Calculated properties

Formula, Symmetry, System, Functional, Result, observed
K14Cu12O13, Pm-3m, -, r2SCAN+U, elastic shear modulus 11 GPa; elastic modulus 29 GPa, -
fluorite-type cobalt disilicide, Fm-3m, spin-orbit: if heavy, r²SCAN, "Allen–Dynes logarithmic average frequency 27.4 meV; clean-limit λL (r2SCAN, SOC-corrected where applicable) 36 nm; intrinsic coherence length ξ0 (r²SCAN, SOC-corrected where applicable) 1999 nm; λep⟨(ħω)²⟩ in r²SCAN, including any correction for spin–orbit coupling 438 meV²", -
Ti4Be2C5, P-3m1, -, isotropic Eliashberg theory in r2SCAN, r2SCAN superconducting transition temperature from isotropic Eliashberg theory 0.0 K, -
ZnMnTi2O6(11-20) slab, R3, -, r2SCAN+U, surface energy 1.35 J m-2, -
HgBeSe2, I-42d, -, r2SCAN+rVV10, net magnetization 0.00 μB/atom, -
NaNiGa2Al4, P4/mmm, -, GGA-PBEsol, bulk modulus B0 75 GPa, -
LiSbO2, P2_1/c, gap: G0W0, G₀W₀@r2SCAN, calculated G0W0 direct quasiparticle gap 4.72 eV, -
CaO, P63/mmc, "temperature: 300, grain: 20", "Boltzmann equation in PET-MAD, on a structure that the potential relaxed and DFT didn't", mean phonon thermal conductivity κph at 300 K and 20 nm grain size from the Boltzmann transport equation with a machine-learned interatomic potential 7.67 W/m·K, -
NiAs-type ScTe, P63/mmc, -, G₀W₀@r2SCAN, "inelastic lifetime τ of 2 eV electrons in the G0W0 approximation 1.5 fs; hot-electron inelastic mean free path at 2 eV calculated with G0W0 0.4 nm; hot-electron inelastic mean free path at 5 eV calculated with G0W0 0.6 nm; quasihole lifetime at 2 eV from one-shot GW 15.9 fs; hole λ_inel (2 eV, G₀W₀) 7.3 nm", -
nickel sesquioxide (Ni2O3), P2/m, -, r2SCAN+U, net magnetization 0.00 μB/atom, -
Pd2Ga2O7, C2/m, -, r²SCAN, cell volume per atom 13.1 Å^3/atom, -
Ba4PdAs2, I-42d, "temperature: 600, bands: hse06, doping: 19", "Boltzmann transport at a constant relaxation time (r2SCAN's bands fitted to HSE06's, with spin-orbit coupling)", "Seebeck coefficient at 600 K and an electron concentration of 10¹⁹ cm⁻³ in the constant relaxation time approximation -397 uV/K; conductivity mass of electrons (n = 10¹⁹ cm⁻³, T = 600 K) 0.47 m0; n-type complexity factor Nv*K* at 600 K and n = 10¹⁹ cm⁻³ 3.5; (S²σ)_max for electron doping (CRTA, τ = 10 fs, T = 600 K) 24.9 μW/(cm K²); doping-optimised n-type power factor along the most favourable axis at 600 K for a 10 fs scattering time 64.7 μW/(cm K²); n-type power factor anisotropy at 600 K (best-axis peak over worst-axis value at the same doping) 12.7", -
CAsOF7, P2_1/m, -, rev-vdW-DF2, calculated Eg 4.99 eV, -
Be4TeO7, P6_3mc, -, r²SCAN, volumetric mass density 4.20 g/cm3; E_hull (compound itself excluded from the hull) -65 meV atom⁻¹; cohesive energy 5.47 eV/atom, "Be4TeO7 (cubic, F-43m): density = 4.2 g/cm³ (powder, measured density)"
Mg2Cu, Fddd, -, r²SCAN, "plasma frequency anisotropy ωp,mid/ωp,max along the principal axes 0.91; planar-surface αs 16 %; T_vis (daylight, 10 nm thick film) 26 %; localized surface plasmon resonance quality factor −ε1/ε2 at 800 nm 1.41; spectral reflectance at 800 nm 85 %; 800 nm reflectivity contrast between light polarizations 3 points", -
NiCuAl3, P3m1, -, r²SCAN, volumetric mass density 4.82 g/cm3; E_hull (compound itself excluded from the hull) -10 meV atom⁻¹; cohesive energy 4.32 eV/atom; N(EF) 0.19 per eV per atom, -
Ru6Ag5Zn2Al2Ge3, P4/mmm, -, r²SCAN, volumetric mass density 9.86 g/cm3; E_hull (compound itself excluded from the hull) 25 meV atom⁻¹; cohesive energy 4.37 eV/atom; N(EF) 0.47 per eV per atom, -
Sc2SbAs, R-3m, spin-orbit: if heavy, "the bands' velocities (r2SCAN, with PBEsol's spin-orbit correction)", "ħω_p (r2SCAN, incl. any SOC correction) 2.73 eV", -
Fe3AlSn2, P6/mmm, -, r²SCAN, bulk modulus B0 108 GPa, -
Cu2ZnTiSe4, P-42m, -, r²SCAN, elastic shear modulus 24 GPa; elastic modulus 63 GPa, -
MgReC2, P6_3/mmc, -, G₀W₀@r2SCAN, "inelastic lifetime τ of 2 eV electrons in the G0W0 approximation 4.2 fs; hot-electron inelastic mean free path at 2 eV calculated with G0W0 2.5 nm; hot-electron inelastic mean free path at 5 eV calculated with G0W0 0.9 nm; quasihole lifetime at 2 eV from one-shot GW 3.2 fs; hole λ_inel (2 eV, G₀W₀) 1.6 nm", -
ZnBe4Se5(11-20) slab, R3m, -, r²SCAN, surface energy 0.44 J m-2, -
Au2SiTe3, Cmc2_1, -, HSE, calculated direct gap Eg^dir 0.30 eV, -
Ti3C2Se, P-3m1, -, GGA-PBEsol, net magnetization 0.00 μB/atom, -
CdInPS, P3m1, -, HSE, calculated Eg 1.62 eV, -
Ru4AlSi3, R-3m, spin-orbit: if heavy, "phonons alone in r2SCAN, at 300 K", "phonon-limited electrical resistivity at 300 K 6.18 μΩ-cm; electron mean free path λ at 300 K (r2SCAN, with any SOC correction) 27.4 nm", -
Ba2HfTaO6, Fm-3m, (210) surface, r²SCAN, surface energy 1.28 J m-2, -
ZnGa2GeN4, I-42m, -, G₀W₀@r2SCAN (with r2SCAN's spin-orbit coupling added), minimum vertical band gap from one-shot GW with spin-orbit coupling 3.23 eV; calculated energy of the minimum direct gap above Eg in G₀W₀ with SO coupling 0.00 eV, -
CsGaP2, P2_1, "temperature: 900, carriers: holes, doping: 19", r²SCAN, "μh (AMSET, 900 K, second-best axis) 2 cm² V⁻¹ s⁻¹; polar optical phonon (POP) fraction of intrinsic hole scattering at 900 K 86 %; Fröhlich scattering rate for holes in the pristine material at 900 K 503.0 per ps; hole drift mobility μ computed using AMSET at a carrier density of 10¹⁹ cm⁻³ and 900 K 1 cm² V⁻¹ s⁻¹; electrical conductivity σ computed with AMSET for 10¹⁹ cm⁻³ hole doping at 900 K 2 S/cm; maximum p-type power factor along the best axis at 900 K from AMSET 16.6 μW/(cm K²)", -
SrNb2O4, Pbcm, -, HSE, calculated direct gap Eg^dir 2.20 eV; calculated band gap including spin-orbit coupling 1.86 eV; volumetric mass density 6.05 g/cm3; E_hull (compound itself excluded from the hull) -49 meV atom⁻¹, -
Sm11Ni4In9, Cmmm, -, r2SCAN+rVV10, current spin polarization (I_maj − I_min)/(I_maj + I_min) 0.00 %; vF (rms) 3.04 10⁵ m/s; lowest plasma frequency ωp along any direction 1.68 eV; resistivity–mean free path product 30.3 10⁻¹⁶ Ω m²; ρλ along the best axis 15.7 10⁻¹⁶ Ω m²; ρ × λ (worst-case axis) 57.1 10⁻¹⁶ Ω m², -
Mg2AgB3, R-3m, -, r²SCAN, volumetric mass density 4.47 g/cm3; E_hull (compound itself excluded from the hull) 37 meV atom⁻¹; cohesive energy 4.30 eV/atom; N(EF) 0.21 per eV per atom, -